DFT (r2SCAN) predicts that antipolar o-Hf₀.₅Zr₀.₅O₂ (Pbca) with 18.8% Lu cation substitution compensated by 4.69% vacancies on the O sublattice (stress-free, one quasi-random Hf13Zr13Lu6O61 cell) (remark: not checked against measurements; a more distorted form of the stress-free antipolar phase is lower) has a shortest cell edge in the pseudocubic setting of 5.104 Å, an intermediate-length cell edge in the pseudocubic setting of 5.136 Å and a longest pseudocubic lattice constant of 5.215 Å.
DFT (PBEsol) predicts that P21/c Hf₀.₅Zr₀.₅O₂ with 12.5% of the cations replaced by Dy, charge-balanced by O vacancies at 3.12% site concentration (stress-free, one quasi-random Hf14Zr14Dy4O62 cell) (remark: not checked against measurements) has a shortest cell edge in the pseudocubic setting of 5.161 Å, an intermediate-length cell edge in the pseudocubic setting of 5.213 Å and a longest pseudocubic lattice constant of 5.312 Å.
DFT (r2SCAN) gives Ce-substituted ZrO₂ (monoclinic, P21/c) with a Ce cation fraction of 6.25% (clamped to the polar phase's (001) plane at -2% biaxial strain, in its own lowest orientation, one quasi-random Zr30Ce2O64 cell) (remark: not checked against measurements) a shortest cell edge in the pseudocubic setting of 4.997 Å, an intermediate-length cell edge in the pseudocubic setting of 5.199 Å and a longest pseudocubic lattice constant of 5.431 Å.
DFT (r2SCAN) gives antipolar o-HfO₂ (Pbca) (clamped to the polar phase's (101) plane at +1% biaxial strain, in its own lowest orientation) (remark: not checked against measurements) a shortest cell edge in the pseudocubic setting of 5.031 Å, an intermediate-length cell edge in the pseudocubic setting of 5.080 Å and a longest pseudocubic lattice constant of 5.254 Å.
DFT-LDA predicts that tetragonal (P42/nmc) ZrO2 with S on 3.12% of the anion sites (stress-free, Zr32O62S2 cell) (remark: not checked against measurements; the tetragonal cell is distorted, and is tetragonal only on average) has a shortest cell edge in the pseudocubic setting of 5.076 Å, an intermediate-length cell edge in the pseudocubic setting of 5.091 Å and a longest pseudocubic lattice constant of 5.179 Å.
r2SCAN+rVV10 gives cerium-doped tetragonal ZrO₂ (space group P42/nmc) with clustered, neighbouring dopants occupying 12.5% of the cation sites (stress-free, Zr28Ce4O64 cell) a shortest cell edge in the pseudocubic setting of 5.126 Å, an intermediate-length cell edge in the pseudocubic setting of 5.126 Å and a longest pseudocubic lattice constant of 5.237 Å.
r2SCAN+rVV10 gives P21/c HfO₂ with 3.12% of the cations replaced by Sr, charge-balanced by O vacancies at 1.56% site concentration (clamped to the polar phase's (111) plane at +3% biaxial strain, in its own lowest orientation, one quasi-random Hf31SrO63 cell) (remark: not checked against measurements) a shortest cell edge in the pseudocubic setting of 4.970 Å, an intermediate-length cell edge in the pseudocubic setting of 5.144 Å and a longest pseudocubic lattice constant of 5.327 Å.
hybrid DFT (HSE06) predicts that strontium-doped tetragonal Hf₀.₇₅Zr₀.₂₅O₂ (space group P42/nmc) with Sr on 6.25% of its cation sites and compensating vacancies on 3.12% of its O sites (stress-free, one quasi-random Hf23Zr7Sr2O62 cell) (remark: not checked against measurements; the tetragonal cell is distorted, and is tetragonal only on average) has a shortest cell edge in the pseudocubic setting of 5.116 Å, an intermediate-length cell edge in the pseudocubic setting of 5.122 Å and a longest pseudocubic lattice constant of 5.168 Å.
DFT (r2SCAN) gives Te-substituted Hf₀.₅Zr₀.₅O₂ (monoclinic, P21/c) with a Te cation fraction of 6.25% (stress-free, one quasi-random Hf15Zr15Te2O64 cell) (remark: not checked against measurements) a shortest cell edge in the pseudocubic setting of 5.157 Å, an intermediate-length cell edge in the pseudocubic setting of 5.205 Å and a longest pseudocubic lattice constant of 5.347 Å.
r2SCAN+rVV10 gives monoclinic (P21/c) ZrO2 with Pr on 6.25% of the cation sites and compensating vacancies on 1.56% of the O sites (stress-free, one quasi-random Zr30Pr2O63 cell) (remark: not checked against measurements) a shortest cell edge in the pseudocubic setting of 5.148 Å, an intermediate-length cell edge in the pseudocubic setting of 5.267 Å and a longest pseudocubic lattice constant of 5.299 Å.
DFT (r2SCAN) gives Hf₀.₅Zr₀.₅O₂:Y (Pca2₁, 6.25% cation-site substitution, 1.56% of O sites vacant for charge balance) (clamped to the polar phase's (001) plane at -2% biaxial strain, in its own lowest orientation, one quasi-random Hf15Zr15Y2O63 cell) (remark: not checked against measurements) a shortest cell edge in the pseudocubic setting of 4.965 Å, an intermediate-length cell edge in the pseudocubic setting of 5.172 Å and a longest pseudocubic lattice constant of 5.300 Å.
DFT (PBEsol) gives magnesium-doped tetragonal Hf₀.₅Zr₀.₅O₂ (space group P42/nmc) with Mg on 3.12% of its cation sites and compensating vacancies on 1.56% of its O sites (stress-free, one quasi-random Zr16Hf15MgO63 cell) (remark: not checked against measurements) a shortest cell edge in the pseudocubic setting of 5.058 Å, an intermediate-length cell edge in the pseudocubic setting of 5.058 Å and a longest pseudocubic lattice constant of 5.159 Å.
r2SCAN+rVV10 predicts that In,Nb co-doped antipolar orthorhombic Pbca HfO₂ with 3.12% In and 3.12% Nb on the cation sites (stress-free, one quasi-random Hf30InNbO64 cell) (remark: not checked against measurements) has a shortest cell edge in the pseudocubic setting of 4.990 Å, an intermediate-length cell edge in the pseudocubic setting of 5.048 Å and a longest pseudocubic lattice constant of 5.218 Å.
r2SCAN+rVV10 predicts that tetragonal (P42/nmc) Hf0.5Zr0.5O2 with Gd on 18.8% of the cation sites and compensating vacancies on 4.69% of the O sites (stress-free, one quasi-random Hf13Zr13Gd6O61 cell) (remark: not checked against measurements; the tetragonal cell is distorted, and is tetragonal only on average; nearer to cubic than to tetragonal) has a shortest cell edge in the pseudocubic setting of 5.141 Å, an intermediate-length cell edge in the pseudocubic setting of 5.151 Å and a longest pseudocubic lattice constant of 5.153 Å.
DFT (PBEsol) predicts that calcium-doped tetragonal HfO₂ (space group P42/nmc) with Ca on 3.12% of its cation sites and compensating vacancies on 1.56% of its O sites (clamped to the polar phase's (111) plane at +2% biaxial strain, in its own lowest orientation, one quasi-random Hf31CaO63 cell) (remark: not checked against measurements; the tetragonal cell is distorted, and is tetragonal only on average) has a shortest cell edge in the pseudocubic setting of 5.083 Å, an intermediate-length cell edge in the pseudocubic setting of 5.100 Å and a longest pseudocubic lattice constant of 5.193 Å.
DFT-LDA predicts that gadolinium-doped tetragonal ZrO₂ (space group P42/nmc) with Gd on 6.25% of its cation sites and compensating vacancies on 1.56% of its O sites (clamped to the polar phase's (111) plane at 0% biaxial strain, in its own lowest orientation, one quasi-random Zr30Gd2O63 cell) (remark: not checked against measurements) has a shortest cell edge in the pseudocubic setting of 5.050 Å, an intermediate-length cell edge in the pseudocubic setting of 5.065 Å and a longest pseudocubic lattice constant of 5.127 Å.
DFT (PBEsol) predicts that bismuth-doped tetragonal Hf₀.₅Zr₀.₅O₂ (space group P42/nmc) with Bi on 18.8% of its cation sites and compensating vacancies on 4.69% of its O sites (stress-free, one quasi-random Hf13Zr13Bi6O61 cell) (remark: not checked against measurements; the tetragonal cell is distorted, and is tetragonal only on average) has a shortest cell edge in the pseudocubic setting of 5.161 Å, an intermediate-length cell edge in the pseudocubic setting of 5.166 Å and a longest pseudocubic lattice constant of 5.191 Å.
DFT (PBEsol) gives non-polar orthorhombic (Pbcn) HfO2 with Ce on 6.25% of the cation sites (clamped to the polar phase's (111) plane at +3% biaxial strain, in its own lowest orientation, one quasi-random Hf30Ce2O64 cell) (remark: not checked against measurements) a shortest cell edge in the pseudocubic setting of 5.041 Å, an intermediate-length cell edge in the pseudocubic setting of 5.231 Å and a longest pseudocubic lattice constant of 5.571 Å.
r2SCAN+rVV10 gives tetragonal (P42/nmc) HfO2 with N on 1.56% of the anion sites and F on 1.56% of the anion sites (stress-free, Hf32O62NF cell) (remark: not checked against measurements) a shortest cell edge in the pseudocubic setting of 5.053 Å, an intermediate-length cell edge in the pseudocubic setting of 5.053 Å and a longest pseudocubic lattice constant of 5.178 Å.
DFT (r2SCAN) predicts that monoclinic (P21/c) HfO2 with Sc on 3.12% of the cation sites and F on 1.56% of the anion sites (stress-free, one quasi-random Hf31ScO63F cell) (remark: not checked against measurements) has a shortest cell edge in the pseudocubic setting of 5.116 Å, an intermediate-length cell edge in the pseudocubic setting of 5.179 Å and a longest pseudocubic lattice constant of 5.296 Å.
DFT (r2SCAN) predicts that tetragonal (P42/nmc) ZrO2 with Ca on 3.12% of the cation sites and compensating vacancies on 1.56% of the O sites (clamped to the polar phase's (111) plane at -2% biaxial strain, in its own lowest orientation, one quasi-random Zr31CaO63 cell) (remark: not checked against measurements; the tetragonal cell is distorted, and is tetragonal only on average) has a shortest cell edge in the pseudocubic setting of 5.165 Å, an intermediate-length cell edge in the pseudocubic setting of 5.169 Å and a longest pseudocubic lattice constant of 5.276 Å.
DFT (PBEsol) predicts that tetragonal (P42/nmc) HfO2 with La on 12.5% of the cation sites, Ce on 6.25% of the cation sites and compensating vacancies on 3.12% of the O sites (stress-free, one quasi-random Hf26La4Ce2O62 cell) (remark: not checked against measurements; the tetragonal cell is distorted, and is tetragonal only on average) has a shortest cell edge in the pseudocubic setting of 5.125 Å, an intermediate-length cell edge in the pseudocubic setting of 5.162 Å and a longest pseudocubic lattice constant of 5.248 Å.
DFT (PBEsol) gives Ti-substituted ZrO₂ (monoclinic, P21/c) with a Ti cation fraction of 18.8% (stress-free, one quasi-random Zr26Ti6O64 cell) (remark: not checked against measurements) a shortest cell edge in the pseudocubic setting of 5.072 Å, an intermediate-length cell edge in the pseudocubic setting of 5.149 Å and a longest pseudocubic lattice constant of 5.271 Å.
r2SCAN+rVV10 predicts that tetragonal (P42/nmc) Hf0.5Zr0.5O2 with Tb on 12.5% of the cation sites and compensating vacancies on 3.12% of the O sites (stress-free, one quasi-random Hf14Zr14Tb4O62 cell) (remark: not checked against measurements; the tetragonal cell is distorted, and is tetragonal only on average; nearer to cubic than to tetragonal) has a shortest cell edge in the pseudocubic setting of 5.122 Å, an intermediate-length cell edge in the pseudocubic setting of 5.131 Å and a longest pseudocubic lattice constant of 5.136 Å.
hybrid DFT (HSE06) predicts that Ge-substituted ZrO₂ (monoclinic, P21/c) with a Ge cation fraction of 6.25% (stress-free, one quasi-random Zr30Ge2O64 cell) (remark: not checked against measurements) has a shortest cell edge in the pseudocubic setting of 5.132 Å, an intermediate-length cell edge in the pseudocubic setting of 5.145 Å and a longest pseudocubic lattice constant of 5.354 Å.
DFT (PBEsol) predicts that barium-doped tetragonal Hf₀.₅Zr₀.₅O₂ (space group P42/nmc) with Ba on 3.12% of its cation sites and compensating vacancies on 1.56% of its O sites (clamped to the polar phase's (111) plane at -1% biaxial strain, in its own lowest orientation, one quasi-random Zr16Hf15BaO63 cell) (remark: not checked against measurements; the tetragonal cell is distorted, and is tetragonal only on average) has a shortest cell edge in the pseudocubic setting of 5.096 Å, an intermediate-length cell edge in the pseudocubic setting of 5.114 Å and a longest pseudocubic lattice constant of 5.141 Å.
DFT-LDA predicts that Ti-substituted ZrO₂ (monoclinic, P21/c) with a Ti cation fraction of 12.5% (clamped to the polar phase's (001) plane at -2% biaxial strain, in its own lowest orientation, one quasi-random Zr28Ti4O64 cell) (remark: not checked against measurements) has a shortest cell edge in the pseudocubic setting of 4.872 Å, an intermediate-length cell edge in the pseudocubic setting of 5.082 Å and a longest pseudocubic lattice constant of 5.282 Å.
r2SCAN+rVV10 gives tetragonal (P42/nmc) Hf0.5Zr0.5O2 with Be on 3.12% of the cation sites and compensating vacancies on 1.56% of the O sites (clamped to the polar phase's (001) plane at 0% biaxial strain, in its own lowest orientation, one quasi-random Zr16Hf15BeO63 cell) (remark: not checked against measurements; the tetragonal cell is distorted, and is tetragonal only on average) a shortest cell edge in the pseudocubic setting of 5.038 Å, an intermediate-length cell edge in the pseudocubic setting of 5.067 Å and a longest pseudocubic lattice constant of 5.244 Å.
DFT (r2SCAN) predicts that P21/c Hf₀.₅Zr₀.₅O₂ with 6.25% of the cations replaced by Co, charge-balanced by O vacancies at 3.12% site concentration (stress-free, one quasi-random Hf15Zr15Co2O62 cell) (remark: not checked against measurements) has a shortest cell edge in the pseudocubic setting of 5.141 Å, an intermediate-length cell edge in the pseudocubic setting of 5.183 Å and a longest pseudocubic lattice constant of 5.310 Å.
DFT (PBEsol) gives cobalt-doped tetragonal Hf₀.₅Zr₀.₅O₂ (space group P42/nmc) with Co on 9.38% of its cation sites and compensating vacancies on 4.69% of its O sites (stress-free, one quasi-random Zr15Hf14Co3O61 cell) (remark: not checked against measurements) a shortest cell edge in the pseudocubic setting of 5.054 Å, an intermediate-length cell edge in the pseudocubic setting of 5.066 Å and a longest pseudocubic lattice constant of 5.146 Å.
hybrid DFT (HSE06) gives P42/nmc tetragonal ZrO₂ containing 12.5% gallium and 12.5% tantalum on the metal sites (stress-free, one quasi-random Zr24Ga4Ta4O64 cell) (remark: not checked against measurements; the tetragonal cell is distorted, and is tetragonal only on average) a shortest cell edge in the pseudocubic setting of 5.031 Å, an intermediate-length cell edge in the pseudocubic setting of 5.038 Å and a longest pseudocubic lattice constant of 5.307 Å.
r2SCAN+rVV10 predicts that lutetium-doped tetragonal HfO₂ (space group P42/nmc) with Lu on 6.25% of its cation sites and compensating vacancies on 1.56% of its O sites (stress-free, one quasi-random Hf30Lu2O63 cell) (remark: not checked against measurements) has a shortest cell edge in the pseudocubic setting of 5.059 Å, an intermediate-length cell edge in the pseudocubic setting of 5.065 Å and a longest pseudocubic lattice constant of 5.149 Å.